When KTe (Pbam) (constrained to the RbTe lattice) is calculated with B3LYP, the calculated minimum direct band gap is 1.952 eV. When Au2AlGaSe4 (I-4) is calculated with r²SCAN0, the calculated minimum direct band gap is 1.560 eV and the median energy of optical transitions is 5.933 eV. We ran SCAN on BaYCu2Pb2 (P-3m1) and found that its average DOS within approximately ±0.2 eV of the Fermi level is 0.423 states/eV per atom. When double perovskite Cs2CuBiCl6 is calculated with GAM, the formation energy per atom is -1.4 eV/atom. We ran r²SCAN0 on MnBeSe2 (P-4m2) (FM configuration) and found that its calculated VBM–CBM gap is 2.8 eV. When ST12 Si is calculated with HSE06+BSE, the median energy of optical transitions is 3.325 eV. When Fe3Co (Immm) (under biaxial strain of +4.5% in the (010) plane, other dimensions fixed) is calculated with BEEF-vdW, the average DOS within approximately ±0.2 eV of the Fermi level is 0.500 states/eV per atom, the mean magnitude of the group velocity on the Fermi surface is 4.388 10⁵ m/s, the DOS spin polarization near E_F is -41.45 % and the highest spin magnetic moment among all atomic sites is 2.766 μB. We ran DFT-r2SCAN on WMo11 (Immm) (under +5.4% shear between [001] and [010]) and found that its average DOS within approximately ±0.4 eV of the Fermi level is 0.588 states/eV per atom, its strain energy is 16.32 meV per atom and its shear stress σ_s is 6.116 GPa.